Calculated properties

At the DFT-r2SCAN level, the (11-20) surface of radium oxide RaO [P6₃/mmc] (film thickness 15.5 Å) shows a surface energy per unit area of 0.6 J/m^2.
At the PET-OMat-S (machine-learned potential) level, a neutral Tl monovacancy (V_Tl) in platinum thallium arsenide Pt₅TlAs [P4/mmm] (pure-element reservoirs, 28-atom supercell) shows an energy of formation of 1.3 eV.
According to r²SCAN+D3(BJ)-ATM, a substitutional Ge impurity at the Si site (Ge_Si) in titanium silicide Ti₂Si [I4/mcm] (1/8 substitution) has a DOS near EF (about ±0.4 eV) of 0.547 states/eV per atom.
At the DFT-r2SCAN level, a substitutional As impurity at the Si site (As_Si) (13-fold site) in zirconium silicide Zr₅Si₄ [P6₃/mcm] (1/16 substitution) shows a DOS near EF (about ±0.4 eV) of 0.441 states/eV per atom.
At the DFT-r2SCAN level, a neutral Ga monovacancy (V_Ga) in niobium gallium carbide Nb₂GaC [R3m] (pure-element reservoirs, 28-atom supercell) shows an energy of formation of 2.8 eV.
At the r²SCAN+D3(BJ)+SOC level, PtZnAg₇ intermetallic [Imm2] (remark: doubtful: it includes the strain energy of another functional's geometry) shows a ΔE_mix vs. I4/mmm PtZn₈ and I4/mmm PtAg₈ of -6.598 meV atom⁻¹.
According to DFT-r2SCAN, a substitutional Sb impurity at the Si site (Sb_Si) in iridium nickel silicide IrNiSi [F-43m] (1/8 substitution) has a DOS near EF (about ±0.4 eV) of 0.380 states/eV per atom.
At the SevenNet-l3i5 (machine-learned potential) level, LuNiPb intermetallic [P-62m] shows an average volume per atom of 20 Å3/atom.
According to HSE12, the copper titanium germanide CuTiGe [I4/mmm] has a DOS near EF (about ±0.2 eV) of 0.222 states/eV per atom.
At the DFT-HSE06 level, a substitutional Mo impurity at the Ru site (Mo_Ru) in B2 AlRu [Pm-3m] (1/16 substitution) shows a DOS near EF (about ±0.4 eV) of 0.406 states/eV per atom.
At the DFT-PBEsol level, a substitutional Ga impurity at the Al site (Ga_Al) (site 2 of 2) in MnFeAl₂ intermetallic [I-4m2] (1/18 substitution) shows a substitution energy E_sub of 0.2 eV.
At the DFT-PBEsol level, the (110) surface of iron aluminum boride Fe₃Al₂B₂ [Cmmm] (film thickness 11.4 Å) shows a work function Φ of 4.7 eV.